DFT results

HSE06 gives a neutral Ir-on-Zr antisite in ZrIr5P (space group P4/mmm) (28-atom cell) an electronic DOS in a window of about ±0.4 eV centered on the Fermi energy of 0.432 states/eV per atom.
MS0 predicts that neutral antisite Cr on the Mo sublattice (Cr_{Mo}) (next to 2 Cr, 8 Ir and 2 Mo) in Mo2CrIr5 (space group Amm2, orthorhombic) (32 atoms per supercell, pure elements as reference) (remark: doubtful: it includes the strain energy of another functional's geometry) has a ΔE_f of 0.73 eV.
PBEsol gives CuCr4AlSe8 (space group F-43m, cubic) a largest atomic spin magnetic moment of 2.925 μB.
HSE06 gives a neutral O vacancy (next to 1 Si) in SnGeSi2O8 (space group P-4) (24-atom cell) (remark: doubtful: the result may have an error that comes from the set-up or the analysis) a mean outward NN displacement Δr around the defect of -0.128 Å.
HSE06 gives MnRhCoSi (1 1 0) (space group F-43m, cubic) (film thickness 6.1 Å) an electronic DOS in a window of about ±0.2 eV centered on the Fermi energy of 0.296 states/eV per atom, a spin polarization ratio near the Fermi energy of 25.34 % and a largest atomic spin magnetic moment of 4.214 μB.
N12 gives neutral antisite Pt on the Co sublattice (Pt_{Co}) (site 1 of 2) in Co4PtNi3 (space group Pmma, orthorhombic) (32 atoms per supercell, pure elements as reference) (remark: doubtful: it includes the strain energy of another functional's geometry) a ΔE_f of -0.14 eV.
TASK gives LiSnS2 (10-10) (space group R-3m, rhombohedral) (film thickness 4.3 Å) (remark: doubtful: a label or description may not fit the structure that was computed) an IP of 5.84 eV.
r²SCAN predicts that half-Heusler TiNiGe (1 1 0) (space group F-43m, cubic) (film thickness 9.9 Å) has an average distance from each atom to its closest neighbor of 2.375 Å, a z_max − z_min of the slab's atomic positions of 7.917 Å and a shortest interatomic contact of 2.349 Å.